r2SCAN+rVV10 gives RbNaNi2Ir2AlSi3 [P4mm] a theoretical bandgap of 0.00 eV.
a fit to the RPA's screening (on r2SCAN's bands) predicts that ordered In0.5Ga0.5N [No. 33] has a reciprocal screening length of 1.36 Å⁻¹.
r2SCAN gives a (123)-oriented surface of Y3Cu2Al9 [No. 71] a work function Φ of 4.13 eV.
r2SCAN, for its lowest face predicts that Th3Te [No. 129] has a surface energy of 0.19 J/m² and a work function of 3.96 eV.
HSE06 predicts that RbTl3V2O7 [No. 156] has a theoretical lowest direct bandgap of 3.30 eV.
r2SCAN gives MgHfB4 [No. 191] a shear modulus G of 154 GPa and an elastic modulus (E) of 363 GPa.
r2SCAN+rVV10 predicts that Yb2GeS4 [No. 62] (remark: with spin-orbit coupling) has an E_hull (compound itself excluded from the hull) of 57 meV atom⁻¹.
r2SCAN gives a (01-12)-oriented surface of scandium orthoaluminate (ScAlO3) [No. 148] a r2SCAN molecular adsorption energy of CH4 of -0.29 eV.
r2SCAN+U gives LiCo15(TeO3)8F16 [No. 1] (remark: the magnetic order is undecided) a net spin moment of 0.03 Bohr magnetons per atom.
r2SCAN predicts that the (11-1) surface of Pt3Si [C2/m] has a surface energy per unit area of 1.59 J/m².
RPBE gives a (001)-oriented surface of TiVGe [No. 129] an energy of carbon adsorption with the revised Perdew–Burke–Ernzerhof (RPBE) functional of 2.47 eV.
r2SCAN gives Sc2VO4 [No. 2] a bulk modulus of 172 GPa.
r2SCAN gives a native O interstitial in Rb2CdO2 [No. 14] an E_bind (single O interstitial) of 0.25 eV, a lattice volume expansion due to a single oxygen interstitial of 15.0 Å3 and a Δμ_tot of the cell upon incorporation of a single O atom of 0.00 μB.
r2SCAN gives the (100) surface of AlV2O4 [Fd-3m] a work function Φ of 4.13 eV.
HSE06 gives Ca2Cd2P2Se [R-3m] a theoretical bandgap of 2.12 eV.
r2SCAN gives Sr11GdBi11Cu12MgS36 [No. 6] (remark: with spin-orbit coupling) an E_hull (compound itself excluded from the hull) of 36 meV atom⁻¹.
r2SCAN gives a (01-12)-oriented surface of Mg9In14GeS32 [No. 160] (remark: may be polar) a surface energy per unit area of 0.60 J/m².
r2SCAN gives Sc2HfO5 [No. 2] an εs of 20.5.
r2SCAN gives CuTcO4 [P3121] a density ρ of 3.79 g/cc and an E_coh per atom of 4.85 eV atom⁻¹.
r2SCAN+U predicts that LiMgNiScO4 [P4/mmm] has a shear modulus G of 122 GPa and an elastic modulus (E) of 299 GPa.
r2SCAN predicts that a (010)-oriented surface of β-NaFeO2-type magnesium tin nitride (slab: large) has a ΔE_ads of hydrogen calculated with this attempt's density functional of -1.60 eV.
r2SCAN gives TiRe24Ga4 [I-43m] a volume of 15.1 Å³/atom.
r2SCAN gives CsBiMoO5 [P2/c] a theoretical lowest direct bandgap of 3.28 eV.
r2SCAN predicts that VRu2Ir2 [C2/c] has a formation energy per atom of -0.30 eV atom⁻¹.
r2SCAN gives Zr10Ta7C16O2 [P-3m1] a formation energy per atom of -1.12 eV atom⁻¹.
r2SCAN predicts that BaIr2P2 [No. 154] has a net spin moment of 0.00 Bohr magnetons per atom.
r2SCAN gives BiNi2O4 [No. 227] a theoretical bandgap of 0.00 eV.
r2SCAN predicts that KW19N30 [No. 174] has a net spin moment of 0.00 Bohr magnetons per atom.
r2SCAN predicts that a (10-10)-oriented surface of Al2Si2O7 [No. 162] has a valence band maximum below the vacuum level of 7.06 eV.
r2SCAN gives the (21-30) surface of Nb12SnSi5C6 [P-62m] a surface energy per unit area of 2.14 J/m².
r2SCAN+D4 predicts that P2S7 [No. 2] has a formation energy of a surface S vacancy of 0.44 eV.
HSE06 predicts that Be2TeSe [Pna21] (carriers: holes) has a minimum effective mass of holes over all directions at the HSE06 level of 0.41 m_e, a largest principal hole effective mass (HSE06) of 1.02 m_e, an assured hole DOS mass mdh calculated with the HSE06 hybrid functional of 0.49 m_e, a valence-band Nv*K* at the HSE06 level of 0.9, an assured hole Fermi surface complexity factor (HSE06) of 0.9 and a minimum vertical separation between the two highest valence bands near the VBM (HSE06) of 0.10 eV.